Calculated properties

formula	symmetry	system	method	remark	result	lab value
In6PAs2Sb3	Cm	-1% biaxial strain in the (100) plane	r²SCAN	-	maximum first-shell In–neighbour separation r_max 3.194 Å; out-of-plane strain ε_⊥ for the (100) orientation 0.692 %	-
LiBiZrTiO6	Cm	-	MACE-MPA-0 (machine-learned potential)	-	Voigt–Reuss–Hill shear modulus 23.34 GPa; Young's modulus (Voigt–Reuss–Hill average) 60.55 GPa; Poisson's ratio from the Hill-averaged bulk and shear moduli 0.297; polycrystalline longitudinal sound velocity 4.082 km s⁻¹; v_t (polycrystal) 2.194 km s⁻¹; Debye temperature Θ_D from the average sound velocity 292.9 K	-
WGeSi	Cmcm	+1% biaxial strain in the (010) plane	r²SCAN	-	energy difference ΔE with respect to the unstrained lattice 4.059 meV atom⁻¹; average in-plane stress (tensile positive) 4.646 GPa	-
Be₃MgO₄	I4̄2m, no. 121	-	MACE-MPA-0 (machine-learned potential)	-	Voigt–Reuss–Hill shear modulus 95.61 GPa; Young's modulus (Voigt–Reuss–Hill average) 242.1 GPa; second-order elastic constant C11 272.7 GPa; second-order elastic constant C12 133.3 GPa; second-order elastic constant C13 134.4 GPa; second-order elastic constant C33 215.3 GPa	-
CuInO₄Sn	Pmc2₁, no. 26	at 10 GPa	r²SCAN	-	maximum first-shell Cu–neighbour separation r_max 2.243 Å; relative change in volume ΔV/V_0 -6.470 %	-
KLiN₂Sn	P4̄m2, no. 115	+0.5% biaxial strain in the (100) plane	PET-OMat-S (machine-learned potential)	-	cell volume per atom 17.8 A^3/atom	-
Al₄Ga₄GdNi₄	I4/mmm, no. 139	-	PBE+U	-	maximum atom-resolved spin moment 6.920 Bohr magnetons	-
ordered BiIn₀.₅Ga₀.₅O₃	P3̄m1, no. 164	-	LDA	-	heat of formation -1.36 eV per atom	-
ordered AlTe₀.₂₅Se₀.₂₅S₀.₅	P3m1, no. 156	-	SevenNet-0+D3(BJ) (machine-learned potential)	-	Voigt–Reuss–Hill shear modulus 11.89 GPa; Young's modulus (Voigt–Reuss–Hill average) 30.89 GPa; second-order elastic constant C11 51.34 GPa; second-order elastic constant C12 16.42 GPa; second-order elastic constant C13 12.50 GPa; second-order elastic constant C33 45.52 GPa	-
Pt2HgTe3	P-3m1	-	GGA-PBEsol	-	cell volume per atom 24.2 A^3/atom	-
sulfur	P3₂21, no. 154	-	GGA-PBEsol	-	Voigt–Reuss–Hill shear modulus 6.81 GPa; Young's modulus (Voigt–Reuss–Hill average) 17.09 GPa; second-order elastic constant C11 6.93 GPa; second-order elastic constant C12 2.58 GPa; second-order elastic constant C13 7.04 GPa	S (Fddd): Young's modulus = 19.4 GPa; S (orthorhombic, Fddd): shear modulus = 5.3 GPa (single crystal, 298 K, isotropic average)
ordered Sn₀.₅Ge₀.₅S₁.₅Se₀.₅	Ima2, no. 46	+1.5% biaxial strain in the (001) plane	r²SCAN	-	maximum first-shell Se–neighbour separation r_max 2.682 Å; out-of-plane strain ε_⊥ for the (001) orientation -0.625 %	-
Bi₂FeO₆Ru	R3, no. 146	-	SevenNet-l3i5 (machine-learned potential)	without LO-TO splitting	highest Γ-point phonon frequency 527 1/cm	-
Ba₃O₉TaTi₂	P4/mmm, no. 123	-	GGA-PBE	-	magnetic moment per atom 0.04 μB per atom	-
BaSrZr2O6	Imm2	at 4 GPa	rigid-ion Morse (force field)	-	cell volume per atom 14.2 A^3/atom	-
BaO₆PbZr₂	Amm2, no. 38	-	MACE-MPA-0+D3(BJ) (machine-learned potential)	-	lowest optical phonon frequency at Γ (imaginary shown as negative) -38.26 1/cm	-